Ca2MgIr2 [P4/mbm, #127]
functional: DFT (r2SCAN)
net magnetization: 0.00 μB per atom

KAlAs2S5 [P1]
functional: DFT (r2SCAN)
net magnetization: 0.00 μB per atom

Na7Be8MnSiO4(AsO4)7 [P1, #1]
functional: DFT (r2SCAN)
remark: the magnetic order is undecided
net magnetization: 0.09 μB per atom

CsSnF3 [R3m, #160]
functional: DFT (r2SCAN)
net magnetization: 0.00 μB per atom

BiBO3 [P63, #173]
functional: DFT (r2SCAN)
net magnetization: 0.00 μB per atom

AgInZrF8 [Cc]
functional: hybrid DFT (HSE06)
net magnetization: 0.00 μB per atom

Li3Mn4O8 [P43212, #96]
functional: r2SCAN+U
net magnetization: 0.00 μB per atom

ReRhIr2 [Cmcm, #63]
functional: DFT (r2SCAN)
net magnetization: 0.00 μB per atom

Li2ZnGeS4 [Pmn21, #31]
functional: DFT (r2SCAN)
net magnetization: 0.00 μB per atom

CuIn11W12O48 [Fmmm]
functional: r2SCAN+U
remark: the magnetic order is undecided
net magnetization: 0.14 μB per atom

AuTaO3 [C2/m, #12]
functional: DFT (r2SCAN)
net magnetization: 0.00 μB per atom

BaAl2O(BO3)2 [P21/m]
functional: DFT (r2SCAN)
net magnetization: 0.00 μB per atom

Cs2SiAs2 [Ibam, #72]
functional: r2SCAN+rVV10
net magnetization: 0.00 μB per atom

Zr9GeTe15 [P3m1, #156]
functional: DFT (r2SCAN)
net magnetization: 0.00 μB per atom

Ba15Cu8PdW8O48 [Pmm2, #25]
functional: r2SCAN+U
net magnetization: 0.00 μB per atom

Ca3Ga2Te2O12 [I-42d, #122]
functional: DFT (r2SCAN)
net magnetization: 0.00 μB per atom

Ru15Zn2Al [C2/m, #12]
functional: DFT (r2SCAN)
net magnetization: 0.00 μB per atom

Ca6NiCu5As6 [Amm2, #38]
functional: hybrid DFT (HSE06)
net magnetization: 0.00 μB per atom

PrSiC6 [P6/mmm, #191]
functional: r2SCAN+D4
remark: 4f moments left out
net magnetization: 0.00 μB per atom

Nb2ReRuAu2 [Pmma]
functional: DFT (r2SCAN)
net magnetization: 0.00 μB per atom

WGaB [Cmcm, #63]
functional: DFT (r2SCAN)
net magnetization: 0.00 μB per atom

Pb2InTe2Br [Cmcm, #63]
functional: r2SCAN+rVV10
net magnetization: 0.00 μB per atom

WSi2N4 [P-6m2, #187]
functional: r2SCANh
net magnetization: 0.00 μB per atom

Hf4N4PoTe [P2/c, #13]
functional: HSEsol
net magnetization: 0.00 μB per atom